Simulation summary

| Formula | Case | Method | Remark | Result |
|---|---|---|---|---|
| amorphous Ga-Zn oxide (Ga:Zn = 1:1) | O atom (bonded to 1 Ga and 2 Zn; 3.83 Å from the defect) at an O vacancy (charge 0; the missing O was bonded to 1 Ga and 2 Zn; nearest metals Ga at 1.4 Å, Zn at 1.5 Å, Zn at 1.8 Å, Ga at 3.3 Å and Ga at 3.4 Å) | LAK on r²SCAN geometries | such values missed their lab check; a learned potential made the glass | ¹⁷O quadrupole coupling constant (C_Q) 3.84 MHz |
| amorphous In-Ga-Zn oxide (In:Ga:Zn = 1:4:1) | O atom (bonded to 2 Ga and 1 Zn; 3.66 Å from the defect) at interstitial H (charge +1; as a hydroxyl; nearest metals Ga at 2.3 Å, Ga at 2.4 Å, Zn at 2.5 Å, Zn at 2.6 Å and Ga at 3.1 Å) | HSE06 on r²SCAN geometries | such values missed their lab check; a learned potential made the glass | ¹⁷O quadrupole coupling constant (C_Q) 6.29 MHz |
| In-Ga-Zn oxide (amorphous, 2:3:1 metal atomic ratio) | O atom (bonded to 1 In, 1 Ga and 1 Zn; 3.21 Å from the defect) at interstitial H (charge -1; as a hydroxyl; nearest metals Zn at 2.4 Å, Zn at 2.5 Å, In at 2.6 Å, Ga at 2.9 Å and Ga at 3.3 Å) | r2SCAN meta-GGA | such values missed their lab check; a learned potential made the glass; metals trap two of the electrons, and in HSE06 such forms are almost never as stable as charge +1; includes a lasting rearrangement of the glass | ¹⁷O quadrupole coupling constant (C_Q) 4.41 MHz; EFG asymmetry parameter η 0.62 |
| amorphous In-Ga-Zn oxide (In:Ga:Zn = 3:2:1) | O atom (bonded to 1 In, 1 Ga and 1 Zn; 2.79 Å from the defect) at an O vacancy (charge 0; the missing O was bonded to 1 Ga and 3 Zn; nearest metals Zn at 1.6 Å, Ga at 1.7 Å, Zn at 2.3 Å, Zn at 2.5 Å and In at 3.2 Å) | HSE06 on r²SCAN geometries | such values missed their lab check; a learned potential made the glass | ¹⁷O quadrupole coupling constant (C_Q) 4.16 MHz |
| amorphous InGaO_x (In/Ga = 1/5) | O atom (bonded to 3 Ga; 3.13 Å from the defect) at an O vacancy (charge +2; the missing O was bonded to 3 Ga; nearest metals Ga at 2.1 Å, Ga at 2.4 Å, Ga at 3.0 Å, Ga at 3.1 Å and Ga at 3.6 Å) | r2SCAN meta-GGA | such values missed their lab check; a learned potential made the glass; includes a lasting rearrangement of the glass | ¹⁷O quadrupole coupling constant (C_Q) -5.53 MHz; EFG asymmetry parameter η 0.77 |
| amorphous InZnO_x (In/Zn = 1/1) | O atom (neighbours Zn at 2.05 Å (which has 4 O), In at 2.11 Å (4 O), Zn at 2.14 Å (5 O), Zn at 2.14 Å (5 O); 2.36 Å from the defect) at an O vacancy with one H 4.6 Å away (charge -1; as H on metal; the missing O was bonded to 3 In and 1 Zn; the metals nearest to the vacant site are In at 1.7 Å, In at 2.3 Å, In at 2.5 Å, In at 2.5 Å and Zn at 3.5 Å) | LAK on r²SCAN geometries | such values missed their lab check; a learned potential made the glass; it may ionize in a larger cell; metals trap two of the electrons, and in HSE06 such forms are almost never as stable as charge +1 | ¹⁷O quadrupole coupling constant (C_Q) -3.12 MHz; EFG asymmetry parameter η 0.75 |
| amorphous GaZnO_x (Ga/Zn = 2/1) | O atom (bonded to 1 Ga and 3 Zn at 1.81 to 2.46 Å), non-defective cell, melt-quench realization 7 | HSE06 on r²SCAN geometries | such values missed their lab check; a learned potential made the glass | ¹⁷O quadrupole coupling constant (C_Q) 3.89 MHz |
| amorphous In-Zn oxide (In:Zn = 1:2) | O atom (bonded to 1 In and 4 Zn at 1.96 to 2.46 Å), defect-free, quenched sample 3 | HSE06 on r²SCAN geometries | such values missed their lab check; a learned potential made the glass | ¹⁷O quadrupole coupling constant (C_Q) 1.34 MHz |
| In-Ga-Zn oxide (amorphous, 1:1:2 metal atomic ratio) | O atom (bonded to 1 In, 2 Ga and 1 Zn; to 1 In and 2 Ga without the defect; 3.40 Å from the defect) at an O vacancy holding one H (charge -1; as H on metal; the missing O was bonded to 1 In, 1 Ga and 2 Zn; nearest metals In at 1.7 Å, Zn at 2.1 Å, Zn at 2.2 Å, Ga at 2.6 Å and Ga at 3.5 Å) | HSE06 on r²SCAN geometries | such values missed their lab check; a learned potential made the glass; metals trap two of the electrons, and in HSE06 such forms are almost never as stable as charge +1 | ¹⁷O quadrupole coupling constant (C_Q) 3.13 MHz |
| amorphous In-Ga oxide (In:Ga = 1:2) | O atom (bonded to 2 In and 1 Ga; 3.95 Å from the defect) at interstitial H (charge -1; as a hydroxyl; nearest metals In at 2.5 Å, In at 2.5 Å, In at 2.5 Å, Ga at 2.9 Å and Ga at 3.1 Å) | r2SCAN meta-GGA | such values missed their lab check; a learned potential made the glass; metals trap two of the electrons, and in HSE06 such forms are almost never as stable as charge +1; includes a lasting rearrangement of the glass | ¹⁷O quadrupole coupling constant (C_Q) 5.71 MHz; EFG asymmetry parameter η 0.47 |
| amorphous GaZnO_x (Ga/Zn = 1/5) | O atom (bonded to 1 Ga and 3 Zn; 3.16 Å from the defect) at an O vacancy with one H 2.4 Å away (charge -1; as H on metal; the missing O was bonded to 4 Zn; the metals nearest to the vacant site are Zn at 1.6 Å, Zn at 1.6 Å, Zn at 1.8 Å, Zn at 2.3 Å and Zn at 3.2 Å) | LAK on r²SCAN geometries | such values missed their lab check; a learned potential made the glass; the structure isn't a minimum in HSE06; it may ionize in a larger cell; metals trap two of the electrons, and in HSE06 such forms are almost never as stable as charge +1 | ¹⁷O quadrupole coupling constant (C_Q) 3.03 MHz |
| In-Ga-Zn oxide (amorphous, 5:1:3 metal atomic ratio) | O atom (bonded to 2 In, 1 Ga and 1 Zn; 3.33 Å from the defect) at an O vacancy (charge +2; the missing O was bonded to 3 In and 1 Zn; nearest metals Zn at 2.1 Å, In at 2.5 Å, In at 2.6 Å, In at 2.8 Å and Zn at 3.1 Å) | LAK on r²SCAN geometries | such values missed their lab check; a learned potential made the glass; includes a lasting rearrangement of the glass | ¹⁷O quadrupole coupling constant (C_Q) 2.68 MHz |
| In-Ga-Zn oxide (amorphous, 1:1:4 metal atomic ratio) | O atom (bonded to 1 In, 1 Ga and 1 Zn; 3.84 Å from the defect) at interstitial H (charge -1; as H on metal; nearest metals Zn at 1.6 Å, Zn at 1.8 Å, Zn at 2.7 Å, Zn at 3.0 Å and Ga at 3.1 Å) | LAK on r²SCAN geometries | such values missed their lab check; a learned potential made the glass; usually not the lowest form at this charge | ¹⁷O quadrupole coupling constant (C_Q) 3.85 MHz |
| amorphous GaZnO_x (Ga/Zn = 5/1) | O atom (bonded to 2 Ga and 1 Zn; 2.96 Å from the defect) at an O vacancy holding two H (charge +2; as one H on metal and a hydroxyl; the missing O was bonded to 3 Ga; nearest metals Ga at 1.6 Å, Ga at 2.6 Å, Ga at 3.0 Å, Ga at 3.3 Å and Ga at 3.3 Å) | HSE06 on r²SCAN geometries | such values missed their lab check; a learned potential made the glass; the sign means little, as η is near 1 | ¹⁷O quadrupole coupling constant (C_Q) 5.83 MHz |
| amorphous InGaO_x (In/Ga = 2/1) | O atom (bonded to 1 In and 2 Ga; 2.58 Å from the defect) at interstitial H (charge -1; as H on metal; nearest metals In at 1.7 Å, Ga at 2.6 Å, In at 2.8 Å, In at 3.0 Å and In at 3.4 Å) | r2SCAN meta-GGA | such values missed their lab check; a learned potential made the glass; usually not the lowest form at this charge; includes a lasting rearrangement of the glass | ¹⁷O quadrupole coupling constant (C_Q) 5.69 MHz; EFG asymmetry parameter η 0.54 |
| In-Ga-Zn oxide (amorphous, 10:1:1 metal atomic ratio) | O atom (neighbours Ga at 1.85 Å (which has 4 O), Zn at 2.09 Å (5 O), In at 2.10 Å (4 O); 3.0 Å from the defect) at an O vacancy holding one H (charge +1; as H on metal; the missing O was bonded to 3 In and 1 Ga; nearest metals Ga at 1.9 Å, In at 2.3 Å, In at 2.5 Å, In at 2.8 Å and In at 3.5 Å) | HSE06 on r²SCAN geometries | such values missed their lab check; a learned potential made the glass; the sign means little, as η is near 1 | ¹⁷O quadrupole coupling constant (C_Q) -4.16 MHz; EFG asymmetry parameter η 1 |